DFT results

[r2SCAN+D3(BJ)] ordered Ta₁.₅Nb₀.₅CSe₂ (Cm): mean interatomic distance between niobium and its 3 nearest neighbouring atoms = 2.256 angstrom, mean interatomic distance between tantalum and its 3 nearest neighbouring atoms = 2.230 angstrom